{"formula": "CaYSeS", "sg": "R3m", "xc": "GGA-PBEsol", "Debye temperature from elastic constants [K]": 380.6}
{"formula": "Ti2MnIn", "sg": "P4/mmm", "xc": "GGA-PBEsol", "Debye temperature from elastic constants [K]": 366.5}
{"formula": "TiMnFePt", "sg": "F-43m", "xc": "GGA-PBEsol", "Debye temperature from elastic constants [K]": 327.4}
{"formula": "Rb2Li4Ac2Bi3Sb", "sg": "Cm", "xc": "HSE", "Debye temperature from elastic constants [K]": 181.8}
{"formula": "Ni6TiSiGe3", "sg": "P-6m2", "xc": "MACE-MPA-0 (machine-learned potential)", "Debye temperature from elastic constants [K]": 400.9}
{"formula": "Cu5Ge", "sg": "Cmmm", "xc": "GGA-PBEsol", "Debye temperature from elastic constants [K]": 348.5}
{"formula": "V2OH2F2", "sg": "C2/c", "xc": "PET-OMat-S (machine-learned potential)", "Debye temperature from elastic constants [K]": 462.2}
{"formula": "Cd2Si2P3As", "sg": "C2", "xc": "r²SCAN", "Debye temperature from elastic constants [K]": 366.9}
{"formula": "Au4C6Se5S", "sg": "P1", "xc": "PET-OMAD-S (machine-learned potential)", "Debye temperature from elastic constants [K]": 171.8}
{"formula": "Cr2RhN", "sg": "R3m", "xc": "GGA-PBEsol", "Debye temperature from elastic constants [K]": 626.1}
{"formula": "ordered InP0.4Sb0.6", "sg": "Immm", "xc": "GGA-PBEsol", "Debye temperature from elastic constants [K]": 199.2}
{"formula": "Nb2WMo8", "sg": "C2/m", "xc": "GGA-PBEsol", "Debye temperature from elastic constants [K]": 437.3}
{"formula": "CaMgF4", "sg": "I4_1md", "xc": "GGA-PBEsol", "Debye temperature from elastic constants [K]": 425.2}
{"formula": "NiSn6Bi", "sg": "C2/m", "xc": "GGA-PBEsol", "Debye temperature from elastic constants [K]": 135.3}
{"formula": "Ca2MgPAs", "sg": "Cmc2_1", "xc": "GGA-PBEsol", "Debye temperature from elastic constants [K]": 378.6}
{"formula": "BaCa3Au2O4Cl2", "sg": "Pm", "xc": "HSE", "Debye temperature from elastic constants [K]": 240.5}
{"formula": "Sr2AlGeAs", "sg": "P2_1/m", "xc": "r²SCAN", "Debye temperature from elastic constants [K]": 241.8}
{"formula": "BaSrSnGeN4", "sg": "I-4", "xc": "r²SCAN", "Debye temperature from elastic constants [K]": 347.8}
{"formula": "Ti3TaMo8", "sg": "Immm", "xc": "GGA-PBEsol", "Debye temperature from elastic constants [K]": 426.0}
{"formula": "Zr2CrZn", "sg": "P4/mmm", "xc": "GGA-PBEsol", "Debye temperature from elastic constants [K]": 277.2}
{"formula": "Sc4CSeS2", "sg": "I4/mmm", "xc": "HSE", "Debye temperature from elastic constants [K]": 556.9}
{"formula": "BaPd2Al5", "sg": "Immm", "xc": "GGA-PBEsol", "Debye temperature from elastic constants [K]": 368.5}
{"formula": "K2PtI4", "sg": "P4/mmm", "xc": "GGA-PBEsol", "Debye temperature from elastic constants [K]": 104.3}
{"formula": "Zn4Se2STe", "sg": "I-42m", "xc": "r²SCAN", "Debye temperature from elastic constants [K]": 283.6}
{"formula": "GaAl2PSb2", "sg": "Imm2", "xc": "HSE", "Debye temperature from elastic constants [K]": 335.2}
{"formula": "TiSi", "sg": "C2/c", "xc": "r²SCAN", "Debye temperature from elastic constants [K]": 648.4}
{"formula": "ordered CsI0.5Br1.5", "sg": "Cm", "xc": "CAM-B3LYP", "Debye temperature from elastic constants [K]": 71.03}
{"formula": "LiBaBiI3Cl3", "sg": "P1", "xc": "r²SCAN", "Debye temperature from elastic constants [K]": 130.5}
{"formula": "MoNi5", "sg": "Cmmm", "xc": "GGA-PBEsol", "Debye temperature from elastic constants [K]": 495.4}
{"formula": "ScGaAl2N4", "sg": "Pm", "xc": "GGA-PBEsol", "Debye temperature from elastic constants [K]": 659.0}
{"formula": "W7Mo5", "sg": "C2/m", "xc": "GGA-PBEsol", "Debye temperature from elastic constants [K]": 405.3}
{"formula": "TiSiO4", "sg": "I4_1md", "xc": "MACE-MPA-0 (machine-learned potential)", "Debye temperature from elastic constants [K]": 915.0}